Simulation summary

Crystal, Symmetry, System, Method, Remark, ΔE_f [eV per atom]
NbPd, P2/m, -, SCAN, -, -0.35
W₂TiO₆, P6̄m2, -, rVV10, -, -2.21
La₂NiHgO₆, R3̄, -, LDA, doubtful: it includes the strain energy of another functional's geometry, -2.22
Sn₇Ge₆Si, R3m, -, N12, doubtful: it includes the strain energy of another functional's geometry, 0.07
SeS₂, P6₃/mmc, -, HSE06+D3(BJ), doubtful: it includes the strain energy of another functional's geometry, 0.63
TaMoSi₂C₄, P3m1, ordered P3m1 structure with 10% unlike-atom pairs, HSE06, doubtful: it includes the strain energy of another functional's geometry, 0.12
Ta2W2Cu, I4/mmm, -, PET-OMat-S (machine-learned potential), -, 0.06
PtFeP₂, P2₁/m, -, PBEsol, -, -0.53